G0W0@ωB97X-D3(BJ)//ωB97X-D3(BJ) gives gaseous In(AsH3) (name: (arsine)indium) (remark: not checked against measurements) a binding energy of occupied level 7 (counted from the highest, with levels of like energy grouped) of 13.7 eV, a binding energy of occupied level 8 (counted from the highest, with levels of like energy grouped) of 21.1 eV and a binding energy of occupied level 9 (counted from the highest, with levels of like energy grouped) of 23.6 eV.
G0W0@ωB97X-D3(BJ)//ωB97X-D3(BJ) gives gaseous IrCl2(NH2) (name: amidodichloroiridium) (remark: not checked against measurements) a binding energy of occupied level 7 (counted from the highest, with levels of like energy grouped) of 12.6 eV, a binding energy of occupied level 8 (counted from the highest, with levels of like energy grouped) of 14.3 eV, a binding energy of occupied level 9 (counted from the highest, with levels of like energy grouped) of 14.3 eV, a binding energy of occupied level 10 (counted from the highest, with levels of like energy grouped) of 16.6 eV, a binding energy of occupied level 11 (counted from the highest, with levels of like energy grouped) of 18.6 eV and a binding energy of occupied level 12 (counted from the highest, with levels of like energy grouped) of 24.8 eV.
G0W0@ωB97X-D3(BJ)//ωB97X-D3(BJ) gives gaseous MoCp(OMe)2 (name: (cyclopentadienyl)dimethoxomolybdenum) (remark: not checked against measurements) a binding energy of occupied level 7 (counted from the highest, with levels of like energy grouped) of 10.4 eV, a binding energy of occupied level 8 (counted from the highest, with levels of like energy grouped) of 10.6 eV, a binding energy of occupied level 9 (counted from the highest, with levels of like energy grouped) of 11.0 eV, a binding energy of occupied level 10 (counted from the highest, with levels of like energy grouped) of 11.2 eV, a binding energy of occupied level 11 (counted from the highest, with levels of like energy grouped) of 13.3 eV and a binding energy of occupied level 12 (counted from the highest, with levels of like energy grouped) of 13.4 eV.
G0W0@ωB97X-D3(BJ)//ωB97X-D3(BJ) predicts that gaseous HfCp2(NH2) (name: amidobis(cyclopentadienyl)hafnium) (remark: not checked against measurements) has a binding energy of occupied level 7 (counted from the highest, with levels of like energy grouped) of 12.6 eV, a binding energy of occupied level 8 (counted from the highest, with levels of like energy grouped) of 13.0 eV, a binding energy of occupied level 9 (counted from the highest, with levels of like energy grouped) of 13.7 eV, a binding energy of occupied level 10 (counted from the highest, with levels of like energy grouped) of 13.8 eV, a binding energy of occupied level 11 (counted from the highest, with levels of like energy grouped) of 15.2 eV and a binding energy of occupied level 12 (counted from the highest, with levels of like energy grouped) of 17.4 eV.
G0W0@ωB97X-D3(BJ)//ωB97X-D3(BJ) gives gaseous Si(OMe)3(acac) (name: (acetylacetonato)trimethoxysilane) a binding energy of occupied level 7 (counted from the highest, with levels of like energy grouped) of 11.2 eV, a binding energy of occupied level 8 (counted from the highest, with levels of like energy grouped) of 12.5 eV, a binding energy of occupied level 9 (counted from the highest, with levels of like energy grouped) of 12.9 eV, a binding energy of occupied level 10 (counted from the highest, with levels of like energy grouped) of 13.6 eV, a binding energy of occupied level 11 (counted from the highest, with levels of like energy grouped) of 14.1 eV and a binding energy of occupied level 12 (counted from the highest, with levels of like energy grouped) of 14.4 eV.
G0W0@ωB97X-D3(BJ)//ωB97X-D3(BJ) gives gaseous Nb(iPr)Cl4 (name: tetrachloro(isopropyl)niobium) (remark: not checked against measurements) a binding energy of occupied level 7 (counted from the highest, with levels of like energy grouped) of 12.9 eV, a binding energy of occupied level 8 (counted from the highest, with levels of like energy grouped) of 13.2 eV, a binding energy of occupied level 9 (counted from the highest, with levels of like energy grouped) of 13.4 eV, a binding energy of occupied level 10 (counted from the highest, with levels of like energy grouped) of 13.6 eV, a binding energy of occupied level 11 (counted from the highest, with levels of like energy grouped) of 14.0 eV and a binding energy of occupied level 12 (counted from the highest, with levels of like energy grouped) of 14.3 eV.
G0W0@ωB97X-D3(BJ)//ωB97X-D3(BJ) gives gaseous HfF2(OH)2 (name: difluorodihydroxohafnium) (remark: not checked against measurements) a binding energy of occupied level 7 (counted from the highest, with levels of like energy grouped) of 15.4 eV, a binding energy of occupied level 8 (counted from the highest, with levels of like energy grouped) of 17.5 eV, a binding energy of occupied level 9 (counted from the highest, with levels of like energy grouped) of 17.9 eV, a binding energy of occupied level 10 (counted from the highest, with levels of like energy grouped) of 30.9 eV and a binding energy of occupied level 11 (counted from the highest, with levels of like energy grouped) of 35.4 eV.
G0W0@ωB97X-D3(BJ)//ωB97X-D3(BJ) predicts that gaseous TiF4(PMe3) (name: tetrafluoro(trimethylphosphine)titanium) (remark: not checked against measurements) has a binding energy of occupied level 7 (counted from the highest, with levels of like energy grouped) of 15.0 eV, a binding energy of occupied level 8 (counted from the highest, with levels of like energy grouped) of 15.0 eV, a binding energy of occupied level 9 (counted from the highest, with levels of like energy grouped) of 15.3 eV, a binding energy of occupied level 10 (counted from the highest, with levels of like energy grouped) of 15.7 eV, a binding energy of occupied level 11 (counted from the highest, with levels of like energy grouped) of 15.7 eV and a binding energy of occupied level 12 (counted from the highest, with levels of like energy grouped) of 15.8 eV.
G0W0@ωB97X-D3(BJ)//ωB97X-D3(BJ) predicts that gaseous AcOnBu (name: butyl acetate) has a binding energy of occupied level 7 (counted from the highest, with levels of like energy grouped) of 13.4 eV, a binding energy of occupied level 8 (counted from the highest, with levels of like energy grouped) of 13.9 eV, a binding energy of occupied level 9 (counted from the highest, with levels of like energy grouped) of 14.6 eV, a binding energy of occupied level 10 (counted from the highest, with levels of like energy grouped) of 14.9 eV, a binding energy of occupied level 11 (counted from the highest, with levels of like energy grouped) of 15.3 eV and a binding energy of occupied level 12 (counted from the highest, with levels of like energy grouped) of 16.0 eV.
G0W0@ωB97X-D3(BJ)//ωB97X-D3(BJ) predicts that gaseous Ir(acac)3 (name: tris(acetylacetonato)iridium) (remark: not checked against measurements) has a binding energy of occupied level 7 (counted from the highest, with levels of like energy grouped) of 11.2 eV, a binding energy of occupied level 8 (counted from the highest, with levels of like energy grouped) of 12.1 eV, a binding energy of occupied level 9 (counted from the highest, with levels of like energy grouped) of 12.5 eV, a binding energy of occupied level 10 (counted from the highest, with levels of like energy grouped) of 12.9 eV, a binding energy of occupied level 11 (counted from the highest, with levels of like energy grouped) of 12.9 eV and a binding energy of occupied level 12 (counted from the highest, with levels of like energy grouped) of 13.5 eV.
G0W0@ωB97X-D3(BJ)//ωB97X-D3(BJ) gives gaseous W(CO)5(SMe2) (name: pentacarbonyl(dimethyl sulfide)tungsten) (remark: not checked against measurements) a binding energy of occupied level 7 (counted from the highest, with levels of like energy grouped) of 13.7 eV, a binding energy of occupied level 8 (counted from the highest, with levels of like energy grouped) of 14.2 eV, a binding energy of occupied level 9 (counted from the highest, with levels of like energy grouped) of 14.7 eV, a binding energy of occupied level 10 (counted from the highest, with levels of like energy grouped) of 14.9 eV, a binding energy of occupied level 11 (counted from the highest, with levels of like energy grouped) of 14.9 eV and a binding energy of occupied level 12 (counted from the highest, with levels of like energy grouped) of 15.3 eV.
G0W0@ωB97X-D3(BJ)//ωB97X-D3(BJ) predicts that gaseous AsOF2 (name: difluorooxoarsenic) (remark: not checked against measurements) has a binding energy of occupied level 7 (counted from the highest, with levels of like energy grouped) of 15.7 eV, a binding energy of occupied level 8 (counted from the highest, with levels of like energy grouped) of 16.1 eV, a binding energy of occupied level 9 (counted from the highest, with levels of like energy grouped) of 17.1 eV, a binding energy of occupied level 10 (counted from the highest, with levels of like energy grouped) of 17.3 eV, a binding energy of occupied level 11 (counted from the highest, with levels of like energy grouped) of 18.0 eV and a binding energy of occupied level 12 (counted from the highest, with levels of like energy grouped) of 21.3 eV.